First-principles data

| crystal | symmetry | system | method | result |
|---|---|---|---|---|
| Y2Cu2Sn | Cmmm | - | DFT-r2SCAN | root-mean-square Fermi speed ⟨v_F²⟩^(1/2) 4.38 10⁵ m/s; plasma frequency ωp along a 3.17 eV; plasma energy along the b direction 3.16 eV; plasma frequency for light polarized along c 5.66 eV |
| Ac5GeTe4 | No. 87 | - | r2SCAN+rVV10 | heat of formation -1.68 eV per atom |
| K2CeMnO4 | No. 10 | - | r2SCAN+U | calculated density 4.52 g/cc; energy above the lowest-energy combination of other phases 49 meV atom⁻¹ |
| Ag2MgSiS4 | Pc | carriers: electrons | HSE06 with spin-orbit coupling where it matters, at 300 K | m*_DOS,e (HSE06) 0.25 m_0 |
| Ti4V3 | No. 11 | (11-3) face | DFT-r2SCAN | work function φ 4.26 eV |
| Bi2ScS4Br | No. 12 | - | DFT-HSE06 | calculated minimum direct band gap 2.63 eV |
| GeSb2O5 | No. 36 | - | DFT-HSE06 | average volume per atom 14.8 A^3/atom |
| Cd3In2S6 | No. 146 | - | PBEsol, with the gap widened to HSE06's | ε∞ (scissor-corrected to the HSE06 gap) 5.2; ε_static (Eg widened to the HSE06 value) 8.9 |
| GeSi2O6 | No. 15 | - | DFT-HSE06 | magnetic moment per atom 0.00 μ_B/atom |
| GaGeTe3 | No. 162 | - | r2SCAN+rVV10 | calculated density 5.83 g/cc; energy above the lowest-energy combination of other phases 68 meV atom⁻¹; cohesive energy 3.08 eV per atom |
| LaBiO4 | No. 15 | - | phonons at Γ and the response to a field (r2SCAN) | low-frequency dielectric constant used as input to AMSET 17.4; effective POP energy 53 meV |
| NaGd4S5 | No. 71 | - | Boltzmann equation in r2SCAN | relative coherence contribution to the lattice thermal conductivity at 300 K (BTE, r2SCAN) 0.50 %; mean fractional phonon linewidth at T = 300 K from r²SCAN Boltzmann transport calculations 0.64 % |